Simulation summary

Crystal & Space group & Functional & Remark & Energy of mixing ΔE_mix (reference states: Co2Ag3Al2 and Co2Cu3Al2, both in space group C2/m) [meV atom⁻¹] \\
\hline
Co4Cu3Ag3Al4 & P-1, No. 2 & r2SCAN meta-GGA & doubtful: the cell and its end members may not have kept one structure & 46.32 \\